Computed values

Q: What does r2SCAN on HSE06 geometries give for Co on Al's site in wurtzite AlN (P63mc) (charge -2, spin 1, about C1 symmetry, nucleus: Al with 4 N at 1.81 to 1.92 Å, 3.15 Å from the atom with the most spin)?
A: The ²⁷Al nuclear quadrupole coupling constant (NQCC) is -6.85 MHz and the site spin magnetisation (Voronoi-cell integration) is -0.001 electrons.

Q: What does r2SCAN on HSE06 geometries give for a Ni interstitial (Ni(i)) in α-alumina (charge +1, spin 1/2, about Ci symmetry, nucleus: Al with 6 O at 1.84 to 2.01 Å and 1 Ni at 2.18 Å, 2.18 Å from the atom with the most spin, mean of 2 alike)?
A: The ²⁷Al nuclear quadrupole coupling constant (NQCC) is -5.05 MHz and the site spin magnetisation (Voronoi-cell integration) is -0.007 electrons.